First-principles data

RPBE//r2SCAN+rVV10 predicts that the reaction N-H* + AlBr3 → N-AlBr2* + HBr (first ligand exchange) on β-Si3N4(0001) terminated with 6.0 NH2 and 6.0 NH groups per nm² (1.50 nm² surface cell) (remark: r2SCAN+rVV10 missed its lab check on barriers; a higher saddle may lie on the way; the saddle may be that of another motion) has a barrier height ΔE‡ referenced to the adsorbed reactant state of 1.52 eV, an energy of the activated complex with the isolated reactants taken as zero of 0.33 eV, a reverse energy barrier starting from an intermediate of 0.30 eV and a largest energy rise from any state to any later state along the reaction coordinate, including product desorption of 1.52 eV.